First-principles data

We ran DFT-HSE06 on the (11-20) facet of rhombohedral Y$_{3}$C (space group No. 166) (film thickness 5.3 Å) (remark: doubtful: it includes the strain energy of another functional's geometry) and found that its surface energy is 1.23 J/m². When monoclinic La$_{3}$Al$_{2}$Tl$_{2}$Sn$_{2}$ (space group No. 8) is calculated with DFT-r2SCAN, the energy of formation is -0.59 eV per atom. We ran DFT-r2SCAN on Sn2Ag3AuIn2Bi2 (space group P3m1) and found that its density of states within about 0.4 eV of the Fermi level is 0.377 states/eV per atom. When the neutral P vacancy (VP) (site 1 of 2) in monoclinic In$_{5}$P$_{2}$Sb$_{3}$ (space group No. 8) (40-atom cell, μ$_{i}$ = μ$_{i}$(pure element)) is calculated with DFT-r2SCAN (remark: doubtful), the defect formation energy is 2.11 eV. When tetragonal Mg$_{3}$Si$_{2}$ (space group No. 127) is calculated with PET-OMAD-S (machine-learned potential), the shear modulus (Hill average) is 29.37 GPa, the Young's modulus (Hill average) is 75.62 GPa, the elastic constant C11 is 99.97 GPa, the elastic constant C12 is 49.51 GPa, the elastic constant C13 is 36.95 GPa and the elastic constant C33 is 89.53 GPa. We ran r2SCAN+rVV10 on Ge2PtSe2Te2 (space group C2/m) (remark: doubtful: the gap is so narrow that the bands may be inverted) and found that its mean electron mass is 0.12 electron masses. We ran DFT-HSE06 on the neutral Cd vacancy (VCd) (next to 4 Se) in trigonal Cd$_{2}$HgSeTe$_{2}$ (space group No. 156) (supercell of 36 atoms) (remark: doubtful: a hybrid seldom loses a moment, so this one has probably kept a false state from its start) and found that its calculated widest gap near the Fermi level is 0.809 eV, its calculated gap between filled and empty levels is 0.000 eV, its net spin moment of the cell is 0.005 μB and its largest spin moment on one atom is 0.071 μB. We ran DFT-HSE06 on stannite Ag$_{2}$CdGeSe$_{4}$ and found that its calculated widest gap near the Fermi level is 0.882 eV and its calculated gap between filled and empty levels is 0.882 eV. We ran DFT-r2SCAN on the (11-20) surface of AuAgCuIn (space group P3m1) (4.5 Å film) and found that its surface energy is 0.80 J/m². When the neutral As self-interstitial (As$_{\mathrm{i}}$) in rhombohedral La$_{8}$AsTe$_{4}$S$_{3}$ (space group No. 166) (32-atom cell, μ$_{i}$ = μ$_{i}$(pure element)) is calculated with DFT-PBEsol, the defect formation energy is 2.18 eV. When hexagonal YIr$_{3}$B$_{2}$ (space group No. 191) is calculated with DFT-HSE06, the elastic constant C33 is 337.4 GPa, the elastic constant C44 is 153.2 GPa, the Poisson's ratio (Hill average) is 0.280, the longitudinal speed of sound in a polycrystal is 5.635 km/s, the transverse speed of sound in a polycrystal is 3.118 km/s and the elastic Debye temperature is 437.6 K. When trigonal Pt$_{2}$PdTe$_{3}$Se$_{3}$ (space group No. 157) is calculated with DFT (LDA) (remark: doubtful: it includes the strain energy of another functional's geometry), the energy of formation is -0.39 eV per atom. When the (10-10) surface of ScTi2Zn6 (space group P6/mmm) (12.7 Å film) is calculated with DFT-PBEsol, the work function is 4.62 eV. We ran DFT (LDA) on monoclinic Hf$_{2}$Ti$_{2}$CrN$_{4}$ (space group No. 8) and found that its net moment is 0.05 μB per atom. When neutral Ta on the Pd site (TaPd) (site 4 of 4) in tetragonal TaPd$_{9}$Sb$_{2}$ (space group No. 123) (supercell of 24 atoms) is calculated with r2SCAN-L, the density of states within about 0.4 eV of the Fermi level is 0.538 states/eV per atom. We ran DFT (LDA) on a Bi substitutional on Sn (BiSn) (site 1 of 2) in monoclinic SnGe$_{4}$ (space group No. 8) (1 out of 6) (remark: doubtful: it includes the strain energy of another functional's geometry) and found that its substitution energy is 0.92 eV.